DFT results

At the PBEsol level, Mg2O3Zn (space group I4/mmm) (applied [001]–[110] shear of +3%) (remark: without LO-TO splitting) shows a highest zone-center phonon frequency of 558 cm-1. According to PET-OMat-S (machine-learned potential), CuAu-ordered Ga0.5Al0.5N (-1% uniaxial deformation along [001]) has an energy relative to the unstrained cell of 0.608 meV/atom and a uniaxial stress, positive in tension of -1.753 GPa. According to PBE+D3(BJ), MoReS8W2 (space group Cm) (biaxial ε∥ = +2%, (100) plane) has a volume of 17.8 Å³/atom. According to r2SCAN, sodium trichloromercurate (NaHgCl3) (space group Pm-3m) (remark: doubtful: the gap is so narrow that the bands may be crossed or inverted) has a calculated smallest direct gap of 1.660 eV.